Simulation summary

a (10$\bar{1}$0)-oriented Sc$_{4}$RhPt$_{2}$Zn surface [R$\bar{3}$m, #166] (6.6 Å slab) was studied in hybrid DFT (HSE06) (remark: doubtful: it includes the strain energy of another functional's geometry), where its surface energy equals 1.55 J/m2.
a (11$\bar{2}$0)-oriented InAl$_{3}$As$_{3}$Sb surface [R3m, #160] (8.4 Å slab) was studied in SCAN+rVV10 (remark: doubtful: it includes the strain energy of another functional's geometry), where its surface energy equals 0.74 J/m2.
a (1 0 0)-oriented ZnVO$_{3}$ surface [Pnma, #62] (10.2 Å slab) was studied in hybrid DFT (HSE06) (remark: doubtful: it includes the strain energy of another functional's geometry), where its surface energy equals 0.90 J/m2.
Within DFT-PBEsol, the (110) surface of Ta3Ni2 [I4/mmm] (6.7 Å film) is found to have a surface energy of 2.67 J/m2.
a (11$\bar{2}$0)-oriented Ba$_{2}$PtPdGa$_{6}$ surface [R$\bar{3}$m, #166] (13.1 Å slab) was studied in hybrid DFT (HSE06) (remark: doubtful: it includes the strain energy of another functional's geometry), where its surface energy equals 0.80 J/m2.
Within DFT-PBEsol, a (1 0 0)-oriented tetragonal ZrAl$_{3}$ surface (6.0 Å slab) is found to have a surface energy of 1.88 J/m2.
Within DFT (r2SCAN), the (100) surface of Pd8As2P [C2/m] (20.2 Å film) is found to have a surface energy of 1.09 J/m2.
The (100) surface of SrAu3Si2 [C2/m] (7.3 Å film) was studied in HISS (remark: doubtful: it includes the strain energy of another functional's geometry), where its surface energy equals 0.82 J/m2.
Within DFT (r2SCAN), a (1 0 0)-oriented Y$_{2}$PdGe$_{2}$ surface [P4/mbm, #127] (13.5 Å slab) is found to have a surface energy of 1.27 J/m2.
a (0 0 1)-oriented TlO$_{4}$Br surface [Pnma, #62] (3.8 Å slab) was studied in DFT-PBEsol, where its surface energy equals 0.11 J/m2.
a (1 0 0)-oriented Ga$_{5}$Al$_{7}$ surface [C2/m, #12] (19.7 Å slab) was studied in MACE-MPA-0 (machine-learned potential), where its surface energy equals 0.63 J/m2.
The (10-10) surface of Cd2HgO3 [R-3m] (4.9 Å film) was studied in DFT (LDA) (remark: doubtful: it includes the strain energy of another functional's geometry), where its surface energy equals 1.26 J/m2.
a (1 1 0)-oriented FeAuSb$_{4}$ surface [P2/m, #10] (12.5 Å slab) was studied in DFT-PBEsol, where its surface energy equals 0.61 J/m2.
Within PET-MAD-S 1.6 (machine-learned potential), a (0 0 1)-oriented LaIrGe surface [P2$_{1}$3, #198] (12.9 Å slab) is found to have a surface energy of 1.24 J/m2.
Within DFT (LDA), a (1 1 0)-oriented V$_{3}$Cr$_{5}$ surface [P4/mmm, #123] (6.1 Å slab) (remark: doubtful: it includes the strain energy of another functional's geometry) is found to have a surface energy of 3.75 J/m2.
Within DFT (LDA), a (1 0 0)-oriented LaAu$_{2}$GaSn surface [P4/nmm, #129] (9.1 Å slab) (remark: doubtful: it includes the strain energy of another functional's geometry) is found to have a surface energy of 1.18 J/m2.